DFT results

| formula | symmetry | functional | result |
|---|---|---|---|
| K2SnO3 | Pnma | HSE | calculated min. direct gap 3.99 eV; calculated energy gap including spin-orbit interaction 3.99 eV |
| majindeite (Mg2Mo3O8) | - | HSE | calculated min. direct gap 2.98 eV |
| RbVF6 | R-3 | HSE | calculated min. direct gap 5.18 eV |
| Ba3AlN3 | P21/c | r2SCANh | calculated min. direct gap 2.22 eV; calculated energy gap including spin-orbit interaction 2.13 eV; theoretical density 5.83 g/cm3; energy relative to competing phases 61 meV per atom |
| ordered AlSb0.5As0.5 | R3m | HSE | calculated min. direct gap 1.19 eV |
| Na2CdSiSe4 | Pc | HSE | calculated min. direct gap 3.20 eV; calculated energy gap including spin-orbit interaction 2.94 eV |
| Ba2CdHfO5 | Pmma | HSE | calculated min. direct gap 3.02 eV |
| Mg2NbN3 | C2/c | HSE | calculated min. direct gap 3.09 eV; calculated energy gap including spin-orbit interaction 2.38 eV; theoretical density 4.17 g/cm3; energy relative to competing phases -131 meV per atom |
| Bi4Cu4S9 | Pnma | HSE | calculated min. direct gap 1.55 eV; calculated energy gap including spin-orbit interaction 0.98 eV |
| Sn3GeO8 | Cmmm | HSE | calculated min. direct gap 2.85 eV; calculated energy gap including spin-orbit interaction 2.85 eV |
| TaCoSi | F-43m | r²SCAN | calculated min. direct gap 1.90 eV |
| Cd5In2Sn5O18 | P21/m | HSE | calculated min. direct gap 2.25 eV |